{"compound": "ordered Sc0.5Al0.5N", "space_group": "#156", "method": "DFT-r2SCAN", "bulk modulus [GPa]": 186}
{"compound": "Sr2EuMgSi2O8", "space_group": "#14", "method": "DFT-r2SCAN", "bulk modulus [GPa]": 110}
{"compound": "LiVS2 (lithium vanadium disulfide)", "space_group": "#194", "method": "r²SCAN+rVV10", "bulk modulus [GPa]": 65}
{"compound": "TaW2N", "space_group": "#129", "method": "DFT-r2SCAN", "bulk modulus [GPa]": 334}
{"compound": "HfPd2Ag3", "space_group": "P4/mmm", "method": "DFT-PBEsol", "bulk modulus [GPa]": 147}
{"compound": "Zr2BeBN", "space_group": "#166", "method": "DFT-r2SCAN", "bulk modulus [GPa]": 211}
{"compound": "RbBaSnNbO6", "space_group": "P63mc", "method": "DFT-r2SCAN", "bulk modulus [GPa]": 110}
{"compound": "WBO4", "space_group": "I41/a", "method": "r²SCAN+U", "bulk modulus [GPa]": 358}
{"compound": "LaGaSnO5", "space_group": "Pbam", "method": "DFT-r2SCAN", "bulk modulus [GPa]": 157}
{"compound": "Ca4MgAl10C10", "space_group": "#164", "method": "DFT-r2SCAN", "bulk modulus [GPa]": 134}
{"compound": "Mn4FeAs4", "space_group": "I4/m", "method": "DFT-r2SCAN", "bulk modulus [GPa]": 54}
{"compound": "Pr8Ni4O17", "space_group": "C2", "method": "DFT-r2SCAN", "bulk modulus [GPa]": 166}
{"compound": "AgAl4Sb3Te2", "space_group": "#119", "method": "r²SCAN+rVV10", "bulk modulus [GPa]": 54}
{"compound": "Cs2Cd5SnSe8", "space_group": "#15", "method": "r²SCAN+rVV10", "bulk modulus [GPa]": 31}
{"compound": "MnFeNi2B4", "space_group": "#25", "method": "DFT-r2SCAN", "bulk modulus [GPa]": 253}
{"compound": "Hf2Ta2C2AsP", "space_group": "#160", "method": "DFT-r2SCAN", "bulk modulus [GPa]": 216}